Computed values

## CsHgN$_{3}$O$_{6}$ in R3, no. 146, -4.5% (0001) biaxial strain
HSE06 results
remark: doubtful: two programs disagree under PBEsol
theoretical band gap: 2.71 eV